Task: estimate the DFT (PBEsol) result for Mn$_{4}$GaTl (Cmmm, no. 65).
Answer: density of electronic states g(E) within roughly 0.2 eV on either side of the Fermi level 1.041 states/eV per atom